1. KCd4P3 [R-3m], biaxially strained by +3% in the (0001) plane, cell otherwise fixed: GGA-PBEsol ΔE vs. the undeformed cell 16.09 meV atom⁻¹, average in-plane stress (tensile positive) 3.359 GPa
2. MgZn2O3 [Cmc2_1], [010]–[100] shear strain: +3%: rigid-ion Morse (force field) ΔE vs. the undeformed cell 1.107 meV atom⁻¹, shear stress τ 1.006 GPa